DFT results

Within r²SCAN, a neutral palladium vacancy (V_Pd) in Pd2Mg4Sr (space group P42/mnm, tetragonal) (cell size N_atoms = 28) is found to have a mean radial displacement of the defect's first coordination shell (positive outward) of 0.064 Å and a maximum host-atom displacement of 0.152 Å.

A neutral calcium-on-potassium antisite (Ca_K) (site 2 of 2) in SnCaK2O4 (space group P2/m, monoclinic) (cell size N_atoms = 32) was studied in r²SCAN, where its mean radial displacement of the defect's first coordination shell (positive outward) equals -0.175 Å and its maximum host-atom displacement equals 0.204 Å.

Within GGA-PBEsol, a neutral rhodium vacancy (V_Rh) in InRhGd4 (space group F-43m, cubic) (cell size N_atoms = 24) is found to have a mean radial displacement of the defect's first coordination shell (positive outward) of 0.001 Å and a maximum host-atom displacement of 0.092 Å.

A neutral silver vacancy (V_Ag) in AlAg6 (space group R-3, rhombohedral) (cell size N_atoms = 28) was studied in r²SCAN, where its mean radial displacement of the defect's first coordination shell (positive outward) equals -0.041 Å and its maximum host-atom displacement equals 0.146 Å.

Within r²SCAN, a neutral gold vacancy (V_Au) (next to 6 In and 3 Y) in InAuY (space group P31m, trigonal) (cell size N_atoms = 27) is found to have a mean radial displacement of the defect's first coordination shell (positive outward) of -0.097 Å and a maximum host-atom displacement of 0.261 Å.

A neutral nickel vacancy (V_Ni) (site 1 of 5) in GaNi14Mo (space group P4/mmm, tetragonal) (cell size N_atoms = 32) was studied in r²SCAN, where its mean radial displacement of the defect's first coordination shell (positive outward) equals -0.030 Å and its maximum host-atom displacement equals 0.041 Å.

Within r²SCAN, a neutral scandium vacancy (V_Sc) in Ag4HfSc (space group P4/mmm, tetragonal) (cell size N_atoms = 24) is found to have a mean radial displacement of the defect's first coordination shell (positive outward) of -0.067 Å and a maximum host-atom displacement of 0.086 Å.

Within r²SCAN, a neutral platinum-on-boron antisite (Pt_B) in Ni2PtB (space group Cmcm, orthorhombic) (cell size N_atoms = 24) is found to have a mean radial displacement of the defect's first coordination shell (positive outward) of 0.216 Å and a maximum host-atom displacement of 0.376 Å.

Within r²SCAN, a neutral magnesium-on-cadmium antisite (Mg_Cd) (site 5 of 6) in Cd6MgSe6Te (space group R3m, rhombohedral) (cell size N_atoms = 42) is found to have a mean radial displacement of the defect's first coordination shell (positive outward) of -0.067 Å and a maximum host-atom displacement of 0.076 Å.

A neutral gallium vacancy (V_Ga) in GaZnBa (space group P63/mmc, hexagonal) (cell size N_atoms = 24) was studied in r²SCAN, where its mean radial displacement of the defect's first coordination shell (positive outward) equals 0.249 Å and its maximum host-atom displacement equals 0.249 Å.

Within r²SCAN, a neutral nitrogen vacancy (V_N) (site 1 of 6) in Nb3TiZr2N6 (space group P3m1, trigonal) (cell size N_atoms = 48) is found to have a mean radial displacement of the defect's first coordination shell (positive outward) of 0.013 Å and a maximum host-atom displacement of 0.044 Å.

A neutral platinum vacancy (V_Pt) in Au2Pt (space group I4/mmm, tetragonal) (cell size N_atoms = 27) was studied in r²SCAN, where its mean radial displacement of the defect's first coordination shell (positive outward) equals -0.051 Å and its maximum host-atom displacement equals 0.101 Å.

Within r²SCAN, a neutral zirconium vacancy (V_Zr) in Ti2ZrN (space group Cmmm, orthorhombic) (cell size N_atoms = 36) is found to have a mean radial displacement of the defect's first coordination shell (positive outward) of 0.083 Å and a maximum host-atom displacement of 0.083 Å.

Within r²SCAN, a neutral yttrium vacancy (V_Y) (next to 3 As and 3 Te) in Y8SbAs3Te4 (space group R-3m, rhombohedral) (cell size N_atoms = 32) is found to have a mean radial displacement of the defect's first coordination shell (positive outward) of 0.024 Å and a maximum host-atom displacement of 0.087 Å.

A neutral titanium vacancy (V_Ti) (site 2 of 4) in BiInTi6 (space group Amm2, orthorhombic) (cell size N_atoms = 32) was studied in r²SCAN, where its mean radial displacement of the defect's first coordination shell (positive outward) equals -0.023 Å and its maximum host-atom displacement equals 0.102 Å.

A neutral Hf vacancy (site 1 of 2) in Hf2TiMo3N6 (space group P1) (36-atom cell) was studied in r²SCAN, where its mean radial displacement of the defect's first coordination shell (positive outward) equals 0.069 Å and its maximum host-atom displacement equals 0.208 Å.